Calculated properties

crystal, case, method, remark, hole Fermi energy E_v − E_F of the undoped host at equal hole density in the rigid-band approximation [eV], DOS(E_F) of the pristine host under equivalent rigid-band hole doping [per eV per cm³]
"B-substituted 4H-SiC (P63mc, dopant concentration 7.6×10²⁰ cm⁻³, 1.56% of Si positions)", "periodic array of neutral dopants, site beside 4 C (hexagonal), at the undoped r2SCAN lattice, site symmetry 3m, no spin-orbit coupling", LAK on r2SCAN geometries, "not checked against measurements; another form is close in energy, and other methods may prefer it", 0.137, 8.4e+21